At the LAK on r2SCAN geometries level, an In atom (bonded to 5 O at 2.04 to 2.28 Å) in amorphous InGaZnO4 with a low mass density of 4.75 g cm⁻³ (defect-free, quenched sample 2) (remark: such values missed their lab check, which had only other elements; a learned potential made the glass) shows a quadrupole coupling C_Q of ¹¹⁵In of -315 MHz.